Calculated properties

r2SCAN+rVV10 run on isolated W adatom on Cu(111) with 25% Pt in the top layer (remark: this method missed its lab check on metal adatoms; the added element's arrangement is assumed; one such structure, met by chance) finished: ΔE_ads relative to the free atom, after incorporation into or rearrangement of the surface = -5.215 eV